Task: estimate the r2SCAN+rVV10 result for luzonite Ga0.75Al0.25As [P-43m].
Answer: compression modulus 76 GPa

Q: What does DFT-HSE06 give for anti-Ruddlesden–Popper Ca4Bi2O?
A: The calculated minimum direct band gap is 1.73 eV.

Q: What does r2SCAN, from the Fermi surface give for Zr3InN [Cmcm]?
A: The average plasma frequency is 3.55 eV.

Task: estimate the DFT-r2SCAN result for MgGa2SiN4 [Pmn2_1].
Answer: magnetic moment per atom 0.00 μB per atom